PET-OMAD-S (machine-learned potential) predicts that CsRb4Cl5 in No. 71 has a volume of 36 Å³/atom.
HSE06 predicts that AuCuBr6 in No. 148 has a volume of 27 Å³/atom.
PBEsol gives Ti5C2N3 in No. 187 a volume of 10 Å³/atom.
rVV10 gives Zr3SSe3Te2 in No. 156 a volume of 27 Å³/atom.
r2SCANh gives Mg2Pb2SnS5 in No. 160 (pressure: 4 GPa) a volume of 21 Å³/atom.
BLYP+D3(BJ) predicts that Cd4MgZnSe5Te in No. 8 has a volume of 28 Å³/atom.
r2SCAN+SOC gives RuRh in No. 141 a volume of 14 Å³/atom.
r2SCAN gives MgMnPt2 in No. 65 a volume of 15 Å³/atom.
r2SCAN predicts that Hf5Au in Cmmm has a volume of 21 Å³/atom.
HSE06 predicts that GePb2Si2C4Sn in P1 (+1% uniaxial strain along [001]) has a volume of 16 Å³/atom.
r2SCAN gives Cr3WSb8 in P422 (-2.4% biaxial strain in the (110) plane) a volume of 21 Å³/atom.
r2SCAN gives Zr2AlC in No. 166 a volume of 17 Å³/atom.
r2SCAN+SOC predicts that W2Mo2Si7Ge in I4mm (at 4.5 GPa) has a volume of 13 Å³/atom.
PBEsol predicts that NaLi2TaSSe3 in No. 8 has a volume of 33 Å³/atom.
GAM predicts that Sc4P3Se in No. 139 has a volume of 19 Å³/atom.
r2SCAN gives Hf4GeC3 in Pm-3m a volume of 14 Å³/atom.